First-principles data

We ran DFT (LDA) on CaTiO3 (perovskite, 8 f.u. cell, 6 Pb in place of Ca) (one quasi-random cell, stress-free, space group Pmm2, pseudocubic axes a ≤ b ≤ c) (remark: not checked against measurements; functionals give different forms of the perovskite cell; one mode may be slightly unstable; includes local shifts around the defects) and found that its mean polar off-centring of titanium along the a axis is 0.000 Å, its site-averaged Ti polar displacement δ_b is 0.000 Å and its average Ti polar off-centering along c is 0.294 Å.